Mo(C6H6)(CO)(ads) → Mo(CO)(ads) + C6H6(ads) on O-covered Mo(110), initial O coverage 8.0 atoms nm⁻², A = 1.12 nm²; optB88-vdW//rev-vdW-DF2 (remark: the same calculation in rev-vdW-DF2 missed its lab check on clean surfaces' barriers; the barrier may be too high, as the path starts above the reactants' lowest state; the layer rearranges into a higher form than its reference, and a lower one may exist; only an estimate, as no saddle converged; it binds differently on the clean surface); energy of the transition state less that on the clean surface, both relative to the gas: 2.61 eV
reaction Ru(EtCp)(dmpd)* → Ru(cyclo[C(CHCH3)CHCHCHCH])(dmpd)* + H* on Ru(0001) precovered with 0.6 dmpd per nm², 1.59 nm² cell, dmpd: 2,4-dimethylpentadienyl; rev-vdW-DF2 (remark: this method missed its lab check on clean surfaces' barriers; it binds differently on the clean surface); energy of the transition state less that on the clean surface, both relative to the gas: 0.27 eV